Simulation summary

NiScTe2 (Pmna) by r2SCAN => theoretical band-gap energy 0.00 eV
ordered MgTe0.75Se0.25 (R32) by r2SCAN+rVV10 => theoretical band-gap energy 2.59 eV
Pd3CaO7 (R-3) by r2SCAN+rVV10 => theoretical band-gap energy 1.26 eV
Co9Y2Si (Immm) by r2SCAN => theoretical band-gap energy 0.00 eV